Calculated properties

Within r2SCAN, the aluminum–lutetium complex (AlHf–LuHf) in baddeleyite-type hafnium oxide is found to have a metastable transition level above valence band (-1/-2) of 0.58 eV.